First-principles data

Within r2SCAN+rVV10, non-crystalline 48.1La2O3·40TiO2·11.9HfO2 (remark: a learned potential made the glass) is found to have a density of 5.976 g/cm³, a Young's modulus of 86.1 GPa, a mean coordination of the cations of 6.42, a mean bond length of 2.339 Å and a formation energy of -3.67 eV/atom.

Within r2SCAN+rVV10, non-crystalline 67.1ZnO·22Ga2O3·11GeO2 (remark: a learned potential made the glass) is found to have a density of 5.248 g/cm³, a Young's modulus of 91.1 GPa, a mean coordination of the cations of 4.32, a mean bond length of 1.927 Å and a formation energy of -1.76 eV/atom.

amorphous Ge20Ag19Te61 was studied in r2SCAN+rVV10 (remark: a learned potential made the glass), where its density equals 6.261 g/cm³, its Young's modulus equals 30.5 GPa, its mean coordination equals 3.57, its mean bond length equals 2.786 Å and its formation energy equals 0.0315 eV/atom.

non-crystalline 60.5La2O3·31.9TiO2·7.6Nb2O5 was studied in r2SCAN+rVV10 (remark: a learned potential made the glass), where its density equals 5.850 g/cm³, its Young's modulus equals 87.5 GPa, its mean coordination of the cations equals 6.57, its mean bond length equals 2.358 Å and its formation energy equals -3.61 eV/atom.

non-crystalline Si21As22Te57 was studied in r2SCAN+rVV10 (remark: a learned potential made the glass), where its density equals 4.680 g/cm³, its Young's modulus equals 18.1 GPa, its mean coordination equals 2.69, its mean bond length equals 2.564 Å and its formation energy equals 0.0469 eV/atom.

non-crystalline 50.4Ta2O5·49.6SiO2 was studied in r2SCAN+rVV10 (remark: a learned potential made the glass), where its density equals 5.787 g/cm³, its Young's modulus equals 79.2 GPa, its mean coordination of the cations equals 5.03, its mean bond length equals 1.857 Å and its formation energy equals -2.99 eV/atom.

non-crystalline Hf0.43La0.31Al0.26O1.025N0.46 was studied in r2SCAN+rVV10 (remark: a learned potential made the glass), where its density equals 7.195 g/cm³, its Young's modulus equals 125 GPa, its mean coordination of the cations equals 5.61, its mean bond length equals 2.212 Å and its formation energy equals -2.96 eV/atom.

non-crystalline HfO0.819N0.787 was studied in r2SCAN+rVV10 (remark: a learned potential made the glass), where its density equals 10.11 g/cm³, its Young's modulus equals 167 GPa, its mean coordination of the cations equals 5.89, its mean bond length equals 2.135 Å and its formation energy equals -2.72 eV/atom.

Within r2SCAN+rVV10, non-crystalline 52.8ZrO2·22.7Ta2O5·16HfO2·8.6SiO2 (remark: a learned potential made the glass) is found to have a density of 6.668 g/cm³, a Young's modulus of 118 GPa, a mean coordination of the cations of 5.96, a mean bond length of 2.042 Å and a formation energy of -3.36 eV/atom.

non-crystalline 29.9In2O3·35SiO2·16.1Ga2O3·19SnO2 was studied in r2SCAN+rVV10 (remark: a learned potential made the glass), where its density equals 5.340 g/cm³, its Young's modulus equals 89.6 GPa, its mean coordination of the cations equals 4.94, its mean bond length equals 1.983 Å and its formation energy equals -2.12 eV/atom.

Within r2SCAN+rVV10, non-crystalline 77Ta2O5·23TiO2 (remark: a learned potential made the glass) is found to have a density of 7.235 g/cm³, a Young's modulus of 102 GPa, a mean coordination of the cations of 5.74, a mean bond length of 1.959 Å and a formation energy of -3.05 eV/atom.

Within a learned potential, non-crystalline Ge32As20Se48 is found to have a density of 4.445 g/cm³, a number density of 35.16 atoms/nm³ and a mean coordination of 2.864.

non-crystalline As23Se77 was studied in r2SCAN+rVV10 (remark: a learned potential made the glass), where its density equals 4.329 g/cm³, its Young's modulus equals 13.1 GPa, its mean coordination equals 2.23, its mean bond length equals 2.401 Å and its formation energy equals 0.0155 eV/atom.

Within r2SCAN+rVV10, non-crystalline 38.4Bi2O3·55.1ZrO2·6.5Ta2O5 (remark: a learned potential made the glass) is found to have a density of 7.485 g/cm³, a Young's modulus of 74.0 GPa, a mean coordination of the cations of 5.68, a mean bond length of 2.195 Å and a formation energy of -2.46 eV/atom.

Within r2SCAN+rVV10, non-crystalline 75.8SiO2·15.5P2O5·8.7Al2O3 (remark: a learned potential made the glass) is found to have a density of 2.290 g/cm³, a Young's modulus of 59.9 GPa, a mean coordination of the cations of 4.05, a mean bond length of 1.618 Å and a formation energy of -2.81 eV/atom.

Within r2SCAN+rVV10, non-crystalline Ge23As35Se42 (remark: a learned potential made the glass) is found to have a density of 4.430 g/cm³, a Young's modulus of 20.2 GPa, a mean coordination of 2.82, a mean bond length of 2.433 Å and a formation energy of -0.0638 eV/atom.

non-crystalline 53.8MgO·38.7SiO2·7.5Y2O3 was studied in a learned potential, where its density equals 3.193 g/cm³, its number density equals 81.13 atoms/nm³ and its mean coordination of the cations equals 4.839.

non-crystalline 93HfO2·7GeO2 was studied in r2SCAN+rVV10 (remark: a learned potential made the glass), where its density equals 8.997 g/cm³, its Young's modulus equals 133 GPa, its mean coordination of the cations equals 6.16, its mean bond length equals 2.086 Å and its formation energy equals -3.58 eV/atom.

Within r2SCAN+rVV10, non-crystalline 52.4In2O3·29ZnO·8.9Ga2O3·9.7SnO2 (remark: a learned potential made the glass) is found to have a density of 6.542 g/cm³, a Young's modulus of 109 GPa, a mean coordination of the cations of 5.25, a mean bond length of 2.102 Å and a formation energy of -1.77 eV/atom.

non-crystalline 57.3SiO2·12.4B2O3·15.7TiO2·14.6MgO was studied in r2SCAN+rVV10 (remark: a learned potential made the glass), where its density equals 2.466 g/cm³, its Young's modulus equals 64.9 GPa, its mean coordination of the cations equals 3.99, its mean bond length equals 1.681 Å and its formation energy equals -2.91 eV/atom.

Within r2SCAN+rVV10, non-crystalline 61.3Al2O3·38.7SiO2 (remark: a learned potential made the glass) is found to have a density of 3.000 g/cm³, a Young's modulus of 141 GPa, a mean coordination of the cations of 4.53, a mean bond length of 1.780 Å and a formation energy of -3.14 eV/atom.

a-Fe68Zr20Co12 was studied in r2SCAN meta-GGA (remark: a learned potential made the glass), where its density equals 7.540 g/cm³, its mean coordination equals 12.6, its mean bond length equals 2.710 Å and its formation energy equals 0.0284 eV/atom.

non-crystalline Sb23Se57S20 was studied in r2SCAN+rVV10 (remark: a learned potential made the glass), where its density equals 4.477 g/cm³, its Young's modulus equals 16.0 GPa, its mean bond length equals 2.492 Å and its formation energy equals -0.0467 eV/atom.

Within r2SCAN+rVV10, non-crystalline Ge29Sb26Te18Se27 (remark: a learned potential made the glass) is found to have a density of 5.352 g/cm³, a Young's modulus of 25.3 GPa, a mean coordination of 2.94, a mean bond length of 2.657 Å and a formation energy of -0.0312 eV/atom.